Compound & Space group & System & Functional & Density of states within about 0.4 eV of the Fermi level [states/eV per atom] \\
\hline
Sr$_{4}$AuZn$_{3}$ & Pmm2, #25 & neutral Xe$_{\mathrm{i}}$, 32 atoms/cell & SCAN+rVV10 & 0.727 \\
Cu4Hg2SnPbSe8 & Imm2 & - & optB88-vdW & 0.405 \\